DFT results

LiLa₂TaS₄O₂ (P1); GGA-PBEsol; calculated band gap 1.47 eV
VCoGe (F-43m); HSE; calculated band gap 1.64 eV
HfZnIn2 (C2/m); rev-vdW-DF2; calculated band gap 0.00 eV
NaLaRuH₆ (F4̄3m), +4.5% shear strain between [001] and [110]; LAK; calculated band gap 2.77 eV
SnHg₄Se₄Te (I4̄m2); HISS (remark: doubtful); calculated band gap 0.51 eV
Sn₆STe₅ (P3̄m1); B3LYP; calculated band gap 0.86 eV
rocksalt NaF, -1.5% biaxial strain in the (111) plane; HSEsol; calculated band gap 8.63 eV; vs experiment: unstrained NaF (Fm-3m): band gap 11.5 eV (approximate value)
Ag3As11 (Cm); HSE; calculated band gap 0.86 eV
ordered Ba₀.₅Sr₀.₅Sn₀.₅Ge₀.₅ (Amm2); MS-B86bl; calculated band gap 0.00 eV
beta-TaNO; HSE; calculated band gap 3.14 eV; vs experiment: band gap 2.5 eV (approximate value)
La₄Pt₂Cu₅Ag (Fmm2); HISS; calculated band gap 0.00 eV
LaY₃Fe₄C₄ (I4mm); HISS; calculated band gap 0.00 eV